When a Si-on-Al substitution (Si_Al) (4-fold site) in ordered YCu2Ga0.5Al1.5 in C222 (site fraction 1/9) is calculated with DFT-PBEsol, the substitution energy is -0.23 eV.

When a neutral S vacancy defect (Vac_S) (site 3 of 3) in ordered CdS0.375Se0.625 in P3m1 (pure-element reservoirs, 48-atom supercell) is calculated with PET-OMAD-S+D3(BJ) (machine-learned potential), the formation energy is 2.78 eV.

We ran r2SCAN+SOC on a (110) slab of AgPtY2 in P4/mmm (7.4 Å thick film) and found that its calculated E_gap is 0.00 eV.

When a (100) slab of Al2GaV5 in I4/mmm (7.3 Å thick film) is calculated with r2SCAN+SOC (remark: doubtful: it includes the strain energy of another functional's geometry), the surface energy σ is 2.13 J m-2.

We ran DFT-r2SCAN on CoNi2InSb in P-6m2 and found that its lattice parameter a is 4.140 Å, its unit-cell edge length c is 5.147 Å, its density ρ is 8.976 g/cc, its mean nearest-neighbour distance is 2.467 Å and its closest atom–atom distance is 2.390 Å.

We ran DFT-HSE06 on a (010) slab of BiCuBaSe3 in P21/m (8.3 Å thick film) and found that its IP is 4.89 eV.

When ordered Mg0.75Hg0.25Te0.5Se0.5 in Cmm2 is calculated with DFT-HSE06, the heat of formation is -0.97 eV/atom.

We ran DFT (LDA) on a (10-11) slab of Co5Te6 in R-3 (16.2 Å thick film) and found that its WF is 4.74 eV.